First-principles data

According to HISS, Pd2Sn (P-62m) has an average DOS within approximately ±0.4 eV of the Fermi level of 0.212 states/eV per atom.
According to HSE06, monoclinic ordered Hf1.5Zr1.5CP (Cm, monoclinic) has an average DOS within approximately ±0.4 eV of the Fermi level of 0.314 states/eV per atom.
At the HSE06 level, a neutral Pt-site vacancy in tetragonal Pt2CuZn (I4/mmm, tetragonal) (32-atom host supercell) shows an average DOS within approximately ±0.4 eV of the Fermi level of 0.274 states/eV per atom.
At the HSE06 level, triclinic Ag2Cu4O7F (P1, triclinic) (close dopant pair) shows an average DOS within approximately ±0.4 eV of the Fermi level of 0.277 states/eV per atom.
According to PBEsol, substitutional In on the Pd site in tetragonal PdCuZn2 (P4/mmm, tetragonal) (1 out of 8) has an average DOS within approximately ±0.4 eV of the Fermi level of 0.302 states/eV per atom.
At the revTPSS level, A15 Cr3Ir shows an average DOS within approximately ±0.4 eV of the Fermi level of 1.377 states/eV per atom.
At the r2SCAN+rVV10 level, the (110) surface of NiBi2 (Pa-3) (9.2 Å film) shows an average DOS within approximately ±0.4 eV of the Fermi level of 0.556 states/eV per atom.
According to PBEsol, Ta3W3Mo (Cm) has an average DOS within approximately ±0.4 eV of the Fermi level of 0.623 states/eV per atom.
At the PBEsol level, Li substituting for Ag in Pd5Au2Ag (Pbam) (1 in 4) shows an average DOS within approximately ±0.4 eV of the Fermi level of 1.095 states/eV per atom.
According to HSE06, tetragonal ordered Zr4Mo0.5W0.5Ge3 (I-42m, tetragonal) has an average DOS within approximately ±0.4 eV of the Fermi level of 0.397 states/eV per atom and an E_mix (ref. Zr4MoGe3 and Zr4WGe3, both I4/mcm) of -0.296 meV atom⁻¹.
At the SOGGA level, A15 V3Al shows an average DOS within approximately ±0.4 eV of the Fermi level of 1.507 states/eV per atom.
According to WC, a neutral La vacancy in LaAuCu4 (F-43m) (24-atom cell) has an average DOS within approximately ±0.4 eV of the Fermi level of 0.450 states/eV per atom.